Computed values

compound, space group, system, method, remark, result
monoclinic P21/c ZrO2 with 6.25% cation-site Er doping and 1.56% of O sites vacant for charge compensation, -, "in-plane lattice fixed to the polar phase's (001) plane at 0% biaxial strain, most stable orientation of this phase, one Zr30Er2O63 special quasirandom structure", r2SCAN+rVV10, not checked against measurements, "average clamped static dielectric constant 19.3; out-of-plane static dielectric constant (constant strain, long axis parallel to the film normal, twofold axis perpendicular to it) 16.4; average ion-clamped dielectric constant ε∞ 4.82; smallest eigenvalue of the static εr tensor at zero strain change 16.1; ε2^S (static, ε1^S ≤ ε2^S ≤ ε3^S, principal values) 20.4; maximum principal static dielectric constant, strain-clamped 21.2"
alpha-alumina, R-3c, "V_Al defect, total spin moment of 2 μB in the +1 charge state and 3 μB in the 0 charge state, with a metastable structure in the +1 charge state", DD-r2SCAN, "may be a broken-symmetry spin state; the spin is unsure; the carrier changes its orbital on the way; such barriers missed their lab check, and real ones can be far lower", Marcus barrier for hole capture in charge state 0 0.04 eV